Formula, Space group, System, Method, Remark, Result
hexagonal NbN, P-6m2, "solute Pd atoms, chemical potentials bounded by the elemental phases or spontaneous vacancy formation, competing compounds not considered", RPBE on r2SCAN geometries, the same calculation in r2SCAN missed its lab check; this route is in doubt, "equilibrium activation energy of diffusion by N vacancies, from its most stable site (Nb-rich) 6.86 eV; equilibrium activation energy of diffusion by N vacancies, from its most stable site (N-rich) 12.59 eV"
hexagonal VN, P-6m2, "solute Ni atoms, chemical potentials bounded by the elemental phases or spontaneous vacancy formation, competing compounds not considered", optB86b-vdW on r2SCAN geometries, the same calculation in r2SCAN missed its lab check; this route is in doubt, "equilibrium activation energy of diffusion by N vacancies, from its most stable site (V-rich) 4.32 eV; equilibrium activation energy of diffusion by N vacancies, from its most stable site (N-rich) 12.52 eV"